Simulation summary

C4Hf3V (#221) was studied in DFT-HSE06, where its density of states within about 0.2 eV of the Fermi level equals 0.234 states/eV per atom, its shear modulus (Hill average) equals 199.9 GPa, its Young's modulus (Hill average) equals 476.3 GPa, its elastic constant C11 equals 530.2 GPa, its elastic constant C12 equals 121.0 GPa and its elastic constant C44 equals 196.8 GPa.
BNaO4Ti (#82) was studied in HISS, where its volume equals 12.5 Å³ per atom.
CdPbTeO6 (P312) was studied in DD-RSH-CAM, where its calculated band gap equals 3.47 eV.
HfTi3Si2C6 (P3m1) was studied in PET-MAD-S 1.6+D3(BJ) (machine-learned potential), where its volume equals 12.4 Å³ per atom.
antifluorite Li2O (+4.5% shear deformation between [001] and [110]) was studied in OFR2, where its energy relative to the unstrained cell equals 3.172 meV/atom and its shear stress equals 3.253 GPa.
AlInMgTe4 (#82) was studied in HISS+SOC, where its lowest optical phonon at the zone centre (negative if imaginary) equals 55.37 cm⁻¹.
Within WC, AuInSn (#216) is found to have a formation energy of -0.22 eV per atom.
AuIrV6 (#200) was studied in DFT-PBEsol, where its lowest optical phonon at the zone centre (negative if imaginary) equals 100.3 cm⁻¹.
Within DFT-PBEsol, PbZn5 (#155) is found to have a density of 8.086 g/cm³, a mean distance to the nearest neighbour of 2.632 Å, a lattice constant a of 4.559 Å, a lattice constant c of 18.28 Å and a mean distance from the Zn site to its 12 nearest neighbours of 2.996 Å.
half-Heusler MgPtSb (+0.5% (110) biaxial strain) was studied in r2SCAN-L, where its density of states within about 0.2 eV of the Fermi level equals 0.423 states/eV per atom, its mean Fermi velocity equals 7.803 10⁵ m/s, its energy relative to the unstrained cell equals 0.410 meV/atom and its mean in-plane stress, positive in tension equals 0.667 GPa.
Within SCAN, MgPbSe2 (#164) is found to have a formation energy of -0.93 eV per atom.
CMoTi2 (#12) was studied in DFT-r2SCAN (remark: without LO-TO splitting), where its highest zone-center phonon equals 643 cm⁻¹.
Within DFT-r2SCAN, Cd3Mg2Se5 (#160) is found to have a calculated smallest direct gap of 1.524 eV.
CuMgYZn (#216) was studied in DFT-PBEsol (remark: without LO-TO splitting), where its highest zone-center phonon equals 232 cm⁻¹.
Within WC, Nb2Pd3 (#71) (uniaxial strain ∥ [010]: +1.5%) is found to have a density of states within about 0.2 eV of the Fermi level of 0.730 states/eV per atom.
SnHfO3 (R3m) (-4.5% biaxial strain in the (0001) plane, other dimensions held) was studied in LAK, where its calculated smallest direct gap equals 3.206 eV.